{"compound": "Si", "system": "complex formed by Fe at an interstitial site and In at a substitutional site, charge 0, spin 3/2, about C2v symmetry, nucleus: Si with 4 Si at 2.35 to 2.39 Å and 1 Fe at 2.81 Å, 2.81 Å from the atom with the most spin", "method": "DD-PBE0 on HSE06 geometries", "net unpaired spin inside the atomic Voronoi polyhedron [electrons]": -0.016}